crystal, symmetry, system, method, remark, result
interstitial H near the Si(110)/SiO2 interface, -, "1.3 Å inside a-SiO2 from interface 1, Si coordination number 2 (q = +1) and 1 (q = -1)", HISS, one site in one model; its rebonding leaves an atom further out short of a bond; its depth differs with its charge; the same calculation in HSE06 missed its lab check, effective correlation energy U_eff at charge state 0 -0.20 eV
free-standing (100) slab of antipolar orthorhombic (Pbca) HfO2 with 6 cation layers, -, "indexed in a 10.0 × 5.2 × 5.0 Å basis, double-sided NH3 adsorption, 2 per side per 26 Å² cell", LDA on r2SCAN+rVV10 geometries, not checked against measurements, "surface energy (mean of both faces, relative to the crystal and free NH3 at 0 K) 0.1 J m-2; relative energy (references: bulk monoclinic P21/c and free NH3, 0 K) 47.3 meV per cation"
gaseous Ru(C5Me5)2, -, -, PBE0-D3(BJ), -, "Ru-C bond distance, center to ligand 2.169 Å"
gas-phase dissociative ionization e⁻ + Hf(OMe)4(py) → Hf(OMe)4⁺ + pyridine + 2 e⁻, -, py: pyridine, PBE0-D3(BJ)//ωB97X-D3(BJ), not checked against measurements, thermodynamic threshold (T = 0 K) 9.56 eV
"single zirconium adatom at the B-type step edge, with its triangular microfacet, on titanium (0001)", -, -, transition-state theory on PBEsol, the same calculation in r2SCAN+rVV10 missed its lab check on barriers, "k_hop,down per path (T = 25 °C) 1.1e-13 s⁻¹; k_hop,down per path (T = 100 °C) 1.3e-08 s⁻¹; k_hop,down per path (T = 250 °C) 0.0074 s⁻¹; k_hop,down per path (T = 400 °C) 12 s⁻¹"
carborundum, "P6_3mc, no. 186", "Si-site Mo at an a-type TED, 4H crystal, dislocation running along [0001], b = 1/3⟨11-20⟩, plane of glide (1-100), energetically preferred core of those found, line coverage of one defect per 10.1 Å", dielectric-dependent r2SCAN hybrid on r2SCAN geometries, the same calculation in r2SCAN missed its lab check in Si; may not be converged with the cell's size; a better reconstructed core would probably bind less, binding energy to the dislocation in charge state 0 (positive = attractive) 3.70 eV
complex-formation step [Pd(C2H3O2)(H2O)3]⁺ + C2H3O2⁻ → [Pd(C2H3O2)2(H2O)2] + H2O in aqueous medium, -, "ligand, in any protonation state: acetate", PBE0-D3(BJ)/SMD//B3LYP-D4 with 12 explicit outer waters, the same calculation in ωB97M-V/SMD missed its lab check; the method's mean absolute error on like measurements is 3.3 log units, log10 of the association constant at 25 °C 1.0
clean Rh(111), -, "recoil ejection of Rh from the surface, outward impulse perpendicular to the surface on the uppermost Rh atom with 9 Rh–Rh bonds to the slab, recoil energy 7.48 eV, 0 K cell of area 0.75 nm², single simulation", r2SCAN molecular dynamics, -, sphere-integrated magnetic moment on the Rh after 145.73 fs 2.08 μB; sphere-integrated magnetic moment on the Rh after 187.73 fs 2.18 μB; sphere-integrated magnetic moment on the Rh after 241.73 fs 2.23 μB
Pd in place of one Ti atom 4.5 Å below the Si-terminated C49-TiSi2(021) surface, -, axes a < c < b, BEEF-vdW on rescaled rev-vdW-DF2 geometries, the same calculation in rev-vdW-DF2 missed its lab check on pure metals; the real surface would probably be partly covered by its own adatoms, Pd-for-Ti substitution energy vs. solid palladium and titanium 2.54 eV
hafnium zirconate, "Pc, no. 7", "Al_Zr-Ti_Hf, polar orthorhombic phase, Hf and Zr in alternate (001) planes, charge -2, spin 1/2, about C1 symmetry, nucleus: O with 1 Ti at 2.11 Å, 2 Zr at 2.15 to 2.31 Å and 1 Hf at 2.18 Å, 2.11 Å from the atom with the most spin", r2SCAN on HSE06 geometries, -, ¹⁷O NQCC -1.04 MHz; spin density integrated over the atom's Voronoi cell 0.017 electrons
C2H5* dissociation to CH3CH* + H* over Si-terminated HfSi(210) (lattice constants b < c < a), -, -, r2SCAN+rVV10//rev-vdW-DF2, not checked against measurements, ΔE of reaction with adsorbates at infinite separation -0.41 eV
CH3OH adsorbed on Ir(111) precovered with 1.9 (MeCp) per nm², -, 1.61 nm² cell, optB88-vdW//rev-vdW-DF2, the same calculation in rev-vdW-DF2 missed its lab check on clean surfaces, chemisorption or physisorption energy (negative if bound) -0.62 eV